First-principles data

crystal; space group; theory; density [g/cm³]; signed distance to the hull of all other phases (positive above) [meV/atom]; energy of cohesion [eV per atom]
Rb₂SrBeI₄Br₂; Cmc2₁; r²SCAN; 3.69; 36; 3.09